Computed values

crystal, space group, system, method, result
AlB2N2P, Imm2, "(100) surface, 4.0 Å film", DFT-PBEsol, calculated band gap 0.00 eV
SnGeSSe, R3m, "(11-20) surface, 6.0 Å film", DFT-r2SCAN, ionization potential 5.08 eV
CoAl, -, "film with its surfaces parallel to the (110) planes, about 10 Å thick, with Pt for the outermost Al", DFT-PBE, work function 5.27 eV
BaPbH6, R-3m, "(11-20)-oriented surface, 3.6 Å film", WC, ionization potential 4.39 eV